Calculated properties

- GeMoO₄ (No. 12), temperature: 300: Boltzmann equation in the hybrid HSE06 (remark: without scattering by spins) average lattice thermal conductivity at room temperature from the Boltzmann transport equation (HSE06) 28.84 W/m-K, smallest principal value of the HSE06 BTE lattice thermal conductivity tensor at room temperature 24.10 W/m-K, highest-to-lowest directional ratio of lattice thermal conductivity κl at room temperature obtained by solving the BTE with HSE06 1.32
- Fe2P-type Pd₂Si: r2SCAN spin polarization of the current (negative for minority spin) 0.00 %, lowest plasma frequency ωp along any direction 4.19 eV, largest principal value of the plasma frequency tensor 4.94 eV, resistivity–MFP product 18.9 10⁻¹⁶ Ω m², resistivity times electron mean free path along the axis where the product is smallest 14.7 10⁻¹⁶ Ω m², resistivity scaling figure of merit ρ0 × λ (worst axis) 22.0 10⁻¹⁶ Ω m²
- Ta5Si3N (P63/mcm), (10-12) surface: r2SCAN surface energy 2.3 J m⁻²
- MnO₆Ti₂Zn (No. 146): r2SCAN (remark: without scattering by spins) aa component of the lattice thermal conductivity tensor at room temperature (BTE with r2SCAN force constants) 6.25 W/m-K, lattice contribution to the thermal conductivity along b at room temperature (Boltzmann transport, r2SCAN meta-GGA) 6.25 W/m-K, r2SCAN BTE lattice thermal conductivity along c at room temperature 5.18 W/m-K, r2SCAN-BTE orientationally averaged lattice thermal conductivity at room temperature in the isotopically pure limit 5.93 W/m-K, LTC in the direction of easiest heat flow at room temperature from the phonon Boltzmann equation at the r2SCAN level 6.25 W/m-K
- Bi₂C₄O₆ (No. 12): HSE06 calculated Eg^dir 3.81 eV
- B₄CrHf (No. 191): r2SCAN B0 241 GPa
- BiTiRuO6 (P312): r2SCAN volume 13 Å3/atom
- In2Si2O7 (C2/m), (110) surface: r2SCAN surface energy 1.0 J m⁻²
- In₈NiSc₂ (No. 123), (113) face, nonmagnetic calculation: r2SCAN surface energy 0.7 J m⁻²
- CdMgTe₄Zn₂ (No. 121): r2SCAN crystal density 5.13 g/cm³, energy relative to competing phases 16 meV/atom, cohesive energy per atom 2.53 eV atom⁻¹
- ordered Mg₀.₂₅Zn₀.₇₅Se (No. 121): DD-r2SCANH with spin-orbit coupling DD-r2SCANH minimum direct gap minus fundamental gap 0.00 eV
- BaIn₄Te₇ (No. 31): r2SCAN+rVV10 magnetization M 0.0 μ_B/atom
- BaO₁₂W₄ (No. 229): r2SCAN crystal density 7.68 g/cm³, energy relative to competing phases 50 meV/atom, cohesive energy per atom 6.45 eV atom⁻¹, density of states at the Fermi level 0.16 per eV per atom
- LaGeS3 (P21/c), (011) surface: r2SCAN surface energy 0.4 J m⁻²
- Ag₂CdSe₂SiTe₂ (No. 5): r2SCAN crystal density 5.62 g/cm³, energy relative to competing phases 54 meV/atom, cohesive energy per atom 2.96 eV atom⁻¹
- As₂Ga₂Sr (No. 10): HSE06 calculated band gap Eg 0.8 eV
- BiIO₂Pb (No. 107): r2SCAN ε∞ (r2SCAN) 6.76
- C₄HfZr₄ (No. 87): r2SCAN mean interband contribution to Im ε between 800 and 2500 nm 19.3, volume-normalized absorption cross-section of a small spherical particle in water, averaged over λ = 700–1350 nm 6.0 μm² per μm³, volume-normalized absorption cross-section of a small spherical particle in water, averaged over λ = 400–700 nm 16.0 μm² per μm³
- Cu₂GeMgTe₄ (No. 121): r2SCAN minimum Grüneisen parameter of zone-center modes above 50 cm⁻¹ -0.28, Grüneisen constant of the highest-wavenumber vibration at the Brillouin zone centre 1.45, pressure coefficient of the highest zone-center phonon frequency 7.46 cm⁻¹ per GPa, maximum zone-center phonon frequency without the nonanalytic correction 263 1/cm, Raman pressure coefficient ∂ω/∂p (highest-frequency Raman line) 7.46 cm⁻¹ per GPa, bulk modulus under hydrostatic pressure 51 GPa
- ErN₂Nb (No. 194): r2SCAN+rVV10 shear modulus 182 GPa, Young modulus 444 GPa
- HfIrSi (No. 62): r2SCAN α²F-weighted log-average phonon energy from r2SCAN 14.1 meV, r2SCAN London penetration depth λL in the clean limit 95 nm, clean-limit coherence length (r2SCAN) 30 nm, superconducting gap variation over the Fermi surface (r2SCAN) 23 %, electron–phonon coupling constant times mean square phonon energy in r2SCAN 336 meV²
- MgS₃Sc₂ (No. 164): r2SCAN superconducting gap variation across the Fermi surface (r2SCAN, SOC-corrected where applicable) 99 %, r2SCAN London penetration depth λL in the clean limit, including any SOC correction 77 nm, intrinsic coherence length ξ0 (r²SCAN, SOC-corrected where applicable) 137 nm, λ × mean-squared phonon energy from r2SCAN (SOC correction included, if any) 268 meV², Allen-Dynes logarithmic average frequency ωln (r2SCAN, any SOC correction included) 18.1 meV, μ₀H_c(0 K) 24 mT
- C14 Al₂Hf (No. 194): G0W0@r2SCAN G0W0 band narrowing at the Fermi level (r2SCAN starting point) 3 %, width of the occupied bands in r²SCAN-based single-shot GW 10.82 eV, Z(EF) from r2SCAN-based G0W0 0.724
- InS (No. 156): r2SCAN with independent particles and HSE06's gap, at 589 nm birefringence Δn at 589 nm for a photon energy below the direct gap 0.079, real part of the refractive index at 589 nm (provided the direct gap exceeds the photon energy) 3.37
- monoclinic Cu2SiS3 (Cc): strained cells' stresses (r2SCAN) longitudinal modulus used as AMSET input 142 GPa
- Ho6NpO12 (R-3): r2SCAN (remark: 4f moments left out; the magnetic order is undecided) magnetization M 0.1 μ_B/atom
- Ag3PTe2S2 (Pmn21): r2SCAN shear modulus 11 GPa, Young modulus 30 GPa
- Li2BaI4 (Cccm): r2SCAN B0 17 GPa
- MgO₃Zr (No. 161): G0W0 with spin-orbit coupling calculated band gap Eg 7.2 eV
- ordered MgSe₀.₅S₀.₅ (No. 115): r2SCAN volume 24 Å3/atom
- Ag₃PmTe₃ (No. 148): HSE06 (remark: 4f levels left out) calculated Eg^dir 1.82 eV, calculated electronic band gap Eg with SOC included 1.53 eV
- AuRh₂Zr (No. 123): r2SCAN RMS Fermi velocity vF,rms 3.97 10⁵ m/s, plasma frequency for light polarized along a 4.39 eV, plasma frequency along the b axis 4.39 eV, plasma energy along the c direction 3.99 eV